First-principles data

According to GFN1-xTB (tight binding), epsilon-Ti2N (space group P4_2/mnm, No. 136) (under uniaxial strain of +1.5% in the [110] direction) has a lowest optical phonon at the zone centre (negative if imaginary) of -138.6 cm⁻¹.
According to PBEsol, LiScRhAs (space group F-43m) has a theoretical smallest direct gap of 0.705 eV.